First-principles data

rev-vdW-DF2 run on AlCp adsorbed on Al/Ni-terminated NiAl(110) finished: shortest bond from adsorbate Al to surface Ni = 2.38 Å, shortest bond from adsorbate Al to surface Al = 2.84 Å, Al-C bond length within the adsorbate = 2.25 Å, longest C-C bond length within the adsorbate = 1.43 Å